Simulation summary

## amorphous InGaZnO4 of low density (5.24 g/cm³), O atom (bonded to 1 In and 2 Ga at 1.81 to 2.20 Å), defect-free, quenched sample 3
LAK on r²SCAN geometries results
remark: such values missed their lab check; a learned potential made the glass; the sign means little, as η is near 1
¹⁷O QCC (C_Q): 4.33 MHz